| crystal | symmetry | method | surface energy per unit area [J/m2] |
|---|---|---|---|
| LaAg8Al4(110) | I4/mmm | r2SCAN meta-GGA | 1.15 |